hexagonal Y₆Ni₂LiCu₃Al₆ (P6̄) / PET-OMat-S (machine-learned potential) / bulk modulus 74 GPa
orthorhombic Ag₂SnSSe₂ (Cmc2₁), (010) surface plane, 3.6 Å thick film / PBEsol / surface energy 0.3 J/m2
tetragonal ThOsSi₃ (I4mm), (100) surface plane, 8.4 Å thick film / PBEsol / density of states within about 0.2 eV of the Fermi level 0.534 states/eV per atom
monoclinic IrRhCo₁₀Ni₂ (Pm) / PBEsol / density 10.72 g/cm³ / mean distance to the nearest neighbour 2.442 Å / lattice constant a 4.364 Å / lattice constant b 2.522 Å / lattice constant c 14.18 Å / β of the conventional cell 95.98 °
wurtz-kesterite Li₂ZnSnSe₄, Ag on the Li site (AgLi) (site 1 of 2), 1/8 substitution / r²SCAN+rVV10 (remark: doubtful: it includes the strain energy of another functional's geometry) / substitution energy 2.1 eV
tetragonal Sn₆Ge₂Te₃Se₅ (I4/mmm) / r2SCAN (remark: doubtful: the cell and its end members may not have kept one structure) / energy of mixing from Sn3GeTe4 and Sn3GeSe4 in the P4/mmm structure 12.65 meV/atom
1T-TiSe₂ / rev-vdW-DF2 / density of states within about 0.4 eV of the Fermi level 0.363 states/eV per atom
rhombohedral Al₆BP₇ (R3m), As on the P site (AsP) (site 4 of 7), 1/21 substitution / DD-RSH-CAM / theoretical widest gap near the Fermi level 1.966 eV / theoretical gap between filled and empty levels 1.966 eV
tetragonal Ca₂PtAuN (P4/mmm), S on the N site (SN), 1/8 substitution / PBEsol / density of states within about 0.4 eV of the Fermi level 0.417 states/eV per atom
rhombohedral LuBiO₂ (R3̄m) / MACE-MPA-0 (machine-learned potential) / shear modulus (Hill average) 43.20 GPa / Young's modulus (Hill average) 116.2 GPa / elastic constant C11 195.3 GPa / elastic constant C12 73.76 GPa / elastic constant C13 73.99 GPa / elastic constant C33 309.5 GPa
tetragonal SrScPd₂Al (I4̄m2), (100) surface plane, 8.5 Å thick film / LDA / work function 3.5 eV
orthorhombic ZrMoGe (Pnma), (001) surface plane, 8.3 Å thick film / vdW-DF2 / density of states within about 0.2 eV of the Fermi level 0.697 states/eV per atom
trigonal Pb₃Sn₃S₂Se₄ (P3̄m1), (101̄0) surface plane, 10.9 Å thick film / vdW-DF3-opt1 (remark: doubtful: it includes the strain energy of another functional's geometry) / surface energy 0.5 J/m2
L12 NbRh₃, Na on the Nb site (NaNb), x_Na = 12.5% / LDA / density of states within about 0.4 eV of the Fermi level 0.705 states/eV per atom
orthorhombic YPdAs (Pnma), (100) surface plane, 13.9 Å thick film / HISS+SOC / theoretical band gap 0.0 eV
trigonal Se (P3121), Ag substituting for Se, 3.7% Ag / r²SCAN+D3(BJ) (remark: doubtful: a missing or small moment may come from starting with too little spin, or none) / theoretical gap between filled and empty levels 0.000 eV
ZnCdHg3STe4 (Cm) / r2SCAN (remark: doubtful: the cell and its end members may not have kept one structure) / energy of mixing from Cd2Hg3STe4 and Zn2Hg3STe4 in the R3m structure -2.419 meV/atom
tetragonal Hf₂CN (P4/nmm), (110) surface plane, 11.4 Å thick film / mBEEF (remark: doubtful: it includes the strain energy of another functional's geometry) / surface energy 1.6 J/m2
InCuGa2O4 (C2/m), neutral In vacancy, 32-atom cell, from the pure elements / HSE06 (remark: doubtful: it includes the strain energy of another functional's geometry) / defect formation energy -0.1 eV
orthorhombic Y₂BiSbO₈ (Cmmm), (010) surface plane, 3.6 Å thick film / r²SCAN+rVV10 / electron affinity 5.2 eV
MoRuGe, (112̄0) slab, thickness: approx. 8 Å, indexing: ordered cell / HSEsol / theoretical band gap 0.0 eV
Zr2TiGa2 (P4/mbm) / PET-OMat-S (machine-learned potential) / shear modulus (Hill average) 62.96 GPa / Young's modulus (Hill average) 158.7 GPa / elastic constant C11 179.3 GPa / elastic constant C12 60.96 GPa / elastic constant C13 89.84 GPa / elastic constant C33 153.2 GPa
trigonal Rh₂Au₃Zn₄ (P3̄m1), (101̄0) surface plane, 3.7 Å thick film / PBEsol (remark: doubtful) / density of states within about 0.2 eV of the Fermi level 0.375 states/eV per atom
Mg5VO6 (C2/m), S substituting for O (site 2 of 2), 1 in 18 / HSE06 (remark: doubtful: two programs disagree under PBEsol) / substitution energy 4.8 eV
Ti2ZnN (P63/mmc), Ta substituting for Ti, 1 in 16 / SevenNet-l3i5 (machine-learned potential) / substitution energy 1.0 eV
BiInSb₂Te₆, As on the Te site (AsTe) (next to 1 In and 2 Sb) in a sheet, 1/12 substitution / MS2 (remark: doubtful) / work function 5.2 eV
tetragonal YRu₄P₂ (P4₂/mnm), (001) surface plane, 9.4 Å thick film / vdW-DF2 / density of states within about 0.2 eV of the Fermi level 1.047 states/eV per atom
monoclinic Hf₃NiSi₃ (C2/m), Co on the Ni site (CoNi), 1/6 substitution / r²SCAN+rVV10 (remark: doubtful: it includes the strain energy of another functional's geometry) / substitution energy 0.4 eV
triclinic Al₆PAsSb₄ (P1), neutral Sb antisite on the As site (SbAs), 48-site supercell, all Δμ = 0 relative to the elemental phases / PET-OMat-S (machine-learned potential) / defect formation energy 0.7 eV
hexagonal Ta₃NbC₂N₂ (P6̄m2), neutral vacancy on the C sublattice (VC), 32-site supercell, all Δμ = 0 relative to the elemental phases / r2SCAN / defect formation energy 1.5 eV
MoNi4 (I4/m), (101) surface, 11.9 Å film / WC / density of states within about 0.2 eV of the Fermi level 1.033 states/eV per atom
monoclinic CdCu₅As₂S₆Se₂ (Pm), widely separated impurity pair / HISS / density of states within about 0.4 eV of the Fermi level 0.184 states/eV per atom